Calculated properties

CaLaON in P4/mmm, no. 123, n-type conduction / HSE06 with spin–orbit coupling / S at carrier concentration 1e+18 cm⁻³ and T = 300 K: -400 uV/K / S at carrier concentration 1e+19 cm⁻³ and T = 300 K: -209 uV/K / S at carrier concentration 1e+20 cm⁻³ and T = 300 K: -67 uV/K
matlockite-type strontium fluorochloride in P4/nmm, no. 129, n-type conduction / r²SCAN with spin–orbit coupling / S at carrier concentration 1e+18 cm⁻³ and T = 300 K: -423 uV/K / S at carrier concentration 1e+19 cm⁻³ and T = 300 K: -230 uV/K / S at carrier concentration 1e+20 cm⁻³ and T = 300 K: -78 uV/K